Computed values

| formula | space group | system | theory | electron effective mass m* [m₀] |
|---|---|---|---|---|
| Cu2GaAlTe4 | I-4 | +1.2% uniaxial strain along [100] | PBE+D3(BJ) | 0.05 |